Task: estimate the PBEsol result for the sodium lithium iron hydride Na₂LiFeH₆ in Fm3̄m.
Answer: bulk modulus 42 GPa